Computed values

We ran r²SCAN on AlZn2Pt (space group #194) and found that its shear modulus is 54 GPa and its elastic modulus (E) is 144 GPa.
We ran r²SCAN on Cu9Pd2La3 (space group #71) and found that its shear modulus is 35 GPa and its elastic modulus (E) is 94 GPa.
When LaZn3Ge (space group Cmcm) is calculated with GGA-PBEsol, the shear modulus is 43 GPa and the elastic modulus (E) is 111 GPa.
We ran r²SCAN on AlAg6Mg (space group #123) and found that its shear modulus is 28 GPa and its elastic modulus (E) is 77 GPa.
When V7Ga8ScO24 (space group #164) is calculated with r2SCAN+U, the shear modulus is 69 GPa and the elastic modulus (E) is 188 GPa.
When Mg2BaSb2 (space group #164) is calculated with r²SCAN, the shear modulus is 27 GPa and the elastic modulus (E) is 67 GPa.
We ran r2SCAN+rVV10 on LuPrSe3 (space group #62) and found that its shear modulus is 31 GPa and its elastic modulus (E) is 79 GPa.
When RhLaTeO6 (space group #163) is calculated with r²SCAN, the shear modulus is 54 GPa and the elastic modulus (E) is 144 GPa.
When Hg8Mg7CaO16 (space group #12) is calculated with GGA-PBEsol, the shear modulus is 28 GPa and the elastic modulus (E) is 76 GPa.
When Sb3Te2 (space group #164) is calculated with r²SCAN, the shear modulus is 17 GPa and the elastic modulus (E) is 42 GPa.
We ran r²SCAN on Sc3GeSe2 (space group #71) and found that its shear modulus is 57 GPa and its elastic modulus (E) is 140 GPa.
We ran r²SCAN on Ca3Ni14Si (space group Cmmm) and found that its shear modulus is 71 GPa and its elastic modulus (E) is 183 GPa.
When Au2AgCu (space group #123) is calculated with r²SCAN, the shear modulus is 28 GPa and the elastic modulus (E) is 79 GPa.
We ran r2SCAN+rVV10 on ilmenite-type SnMgO3 and found that its shear modulus is 86 GPa and its elastic modulus (E) is 220 GPa.
When InHf48Mg15N16 (space group #42) is calculated with r²SCAN, the shear modulus is 79 GPa and the elastic modulus (E) is 195 GPa.
We ran r2SCAN+rVV10 on Zn3Mg8PbTe12 (space group #1) and found that its shear modulus is 11 GPa and its elastic modulus (E) is 29 GPa.
We ran r2SCAN+rVV10 on MnBi2Te4 (space group #166) and found that its shear modulus is 19 GPa and its elastic modulus (E) is 47 GPa.
We ran GGA-PBEsol on Ru7B3 (space group P63mc) and found that its shear modulus is 116 GPa and its elastic modulus (E) is 311 GPa.
We ran r²SCAN on Y7InV8O32 (space group I-4) and found that its shear modulus is 61 GPa and its elastic modulus (E) is 162 GPa.
We ran r²SCAN on Ca2CdSb2 (space group Pnma) and found that its shear modulus is 23 GPa and its elastic modulus (E) is 55 GPa.
When Ni2Bi3 (space group R-3c) is calculated with r²SCAN, the shear modulus is 35 GPa and the elastic modulus (E) is 92 GPa.
We ran r²SCAN on AgCdSb (space group F-43m) and found that its shear modulus is 12 GPa and its elastic modulus (E) is 34 GPa.
We ran r²SCAN on PoO2 (space group #225) and found that its shear modulus is 83 GPa and its elastic modulus (E) is 217 GPa.
When Rb2CO3 (space group #14) is calculated with r²SCAN, the shear modulus is 11 GPa and the elastic modulus (E) is 28 GPa.